First-principles data

Calculations on Si on Zr's site in monoclinic ZrO2 (space group P21/c) (charge +1, spin 1/2, about C1 symmetry, nucleus: Zr with 7 O at 2.08 to 2.19 Å, 2.08 Å from the atom with the most spin) with PBEsol on HSE06 geometries yield a quadrupole coupling eQVzz/h of ⁹¹Zr of -37.3 MHz and a net spin on the atom (in its Voronoi cell) of -0.017 electrons. With DD-PBE0 on HSE06 geometries, we obtain for a lanthanum atom occupying a hafnium lattice site in ordered Hf0.5Zr0.5O2 (space group Pc) (polar orthorhombic phase, Hf and Zr in alternate (001) planes, charge +1, spin 1, about C1 symmetry, nucleus: Zr with 7 O at 2.03 to 2.28 Å, 7.62 Å from the atom with the most spin) (remark: a lower, rearranged state exists; the defect's images may have set the spin's place) a quadrupole coupling eQVzz/h of ⁹¹Zr of 23.9 MHz and a net spin on the atom (in its Voronoi cell) of 0.008 electrons.